MgAu5In2 (space group I4/mmm) was studied in r²SCAN, where its Au 5d partial density of states at the Fermi level per eV per Au atom equals 0.076, its In 5s partial density of states at the Fermi level per eV per In atom equals 0.15 and its In 5p partial density of states at the Fermi level per eV per In atom equals 0.27. Ag9Zn2Sn (space group P4/mmm) was studied in r²SCAN, where its calculated band gap equals 0.00 eV. CrPd6Cu5 (space group Cmmm) was studied in r²SCAN, where its ρλ product along the least favorable axis equals 23.9 ×10⁻¹⁶ Ω m². Within r2SCAN+U, CoBiSbO$_6$ (space group P4$_2$nm) is found to have a Bi 6s partial density of states at the Fermi level per eV per Bi atom of 0.001, a Bi 6p partial density of states at the Fermi level per eV per Bi atom of 0.001, a Co 3d partial density of states at the Fermi level per eV per Co atom of 0.15, a Sb 5s partial density of states at the Fermi level per eV per Sb atom of 0.001, a Sb 5p partial density of states at the Fermi level per eV per Sb atom of 0.001 and an O 2p partial density of states at the Fermi level per eV per O atom of 0.011. Within r²SCAN, Ni$_2$Ca$_3$Si$_4$ (space group C2/m) is found to have a bulk modulus B$_0$ of 79 GPa. Within r²SCAN, Au2RhIn (space group P4/mmm) is found to have an electric field gradient V$_{zz}$ at Rh of -5.85 ×10²¹ V/m², a (V$_{xx}$ − V$_{yy}$)/V$_{zz}$ at the Rh site of 0.00, an electric field gradient V$_{zz}$ at In of 8.10 ×10²¹ V/m², a (V$_{xx}$ − V$_{yy}$)/V$_{zz}$ at the In site of 0.00, an In NQCC (absolute value) of 151 MHz and a max. NQR freq. (In) of 25.2 MHz. afwillite (Ca$_3$Si$_2$O$_6$(OH)$_2$·2H$_2$O) was studied in HSE, where its calculated band gap equals 6.56 eV. C5H16CrN2O4 (space group P-1) was studied in r2SCAN+rVV10, where its mean atomic volume equals 7.8 Å^3/atom. Mg$_2$Ca$_2$As$_2$O (space group I4/mmm) was studied in HSE, where its calculated smallest direct band-gap energy E$_g$,dir equals 1.78 eV and its calculated E$_g$ (with SOC) equals 1.66 eV. C11H13NO (space group P21) was studied in HSE, where its calculated smallest direct band-gap energy E$_g$,dir equals 4.93 eV and its calculated E$_g$ (with SOC) equals 4.73 eV. GaIn$_3$Au$_2$Ca$_2$ (space group Cm) was studied in r²SCAN, where its Ca 3d partial density of states at the Fermi level per eV per Ca atom equals 0.28, its Au 5d partial density of states at the Fermi level per eV per Au atom equals 0.052, its In 5s partial density of states at the Fermi level per eV per In atom equals 0.045, its In 5p partial density of states at the Fermi level per eV per In atom equals 0.27, its Ga 4s partial density of states at the Fermi level per eV per Ga atom equals 0.048 and its Ga 4p partial density of states at the Fermi level per eV per Ga atom equals 0.26. VTa$_5$ (space group Cmcm) was studied in r²SCAN, where its avg. Im ε$_{inter}$ for λ from 800 to 2500 nm equals 46.